Calculated properties

4H-SiC, Al_Si–C_i center, 4H polytype, charge 0, spin 1/2, on the quasi-cubic site of Si, about Cs symmetry, nucleus: Si with 5 C at 1.84 to 1.98 Å, 1.98 Å from the atom with the most spin by HSE06 (remark: the isotropic part lacks core polarization) => isotropic ²⁹Si hyperfine coupling a 31.1 MHz, axial ²⁹Si hyperfine coupling b (A∥ = a + 2b) 1.77 MHz
β-Si3N4 in P63/m, Al on Si's site next to interstitial H, charge -1, spin 1/2, about Cs symmetry, nucleus: Si with 4 N at 1.73 to 1.74 Å, 2.74 Å from the atom with the most spin by PBEsol on HSE06 geometries (remark: this charge is never the stable one; the isotropic part lacks core polarization) => isotropic ²⁹Si hyperfine coupling a -2.02 MHz, axial ²⁹Si hyperfine coupling b (A∥ = a + 2b) -0.49 MHz
diamond cubic Si in Fd-3m, N on Si's site next to interstitial O, charge 0, spin 1/2, about C1 symmetry, nucleus: Si with 3 Si at 2.32 to 2.33 Å, with the most spin by r²SCAN on HSE06 geometries (remark: the isotropic part lacks core polarization) => isotropic ²⁹Si hyperfine coupling a -275 MHz, axial ²⁹Si hyperfine coupling b (A∥ = a + 2b) -61.7 MHz
alpha-quartz SiO2, N_O–Cu_i center, charge +1, spin 1/2, about C1 symmetry, nucleus: Si with 3 O at 1.60 to 1.64 Å and 1 N at 1.68 Å, 2.77 Å from the atom with the most spin, mean of 2 alike by r²SCAN on HSE06 geometries (remark: the isotropic part lacks core polarization) => isotropic ²⁹Si hyperfine coupling a 15.7 MHz, axial ²⁹Si hyperfine coupling b (A∥ = a + 2b) -0.66 MHz